Calculated properties

In<sub>3</sub>Cu<sub>2</sub>Ti<sub>3</sub> [#189], (0001) biaxial strain, ε = +1.6%
functional: rVV10
computed band gap: 0.0 eV

XeC<sub>2</sub>O<sub>4</sub>F<sub>2</sub> [#12]
functional: r²SCANh
computed band gap: 4.5 eV